Computed values

PBE+D4 gives zinc monoxide (P6_3/mmc, no. 194) a theoretical smallest direct gap of 0.691 eV. When ZnO (P63mc) is measured, the band gap is 3.2 eV (300 K).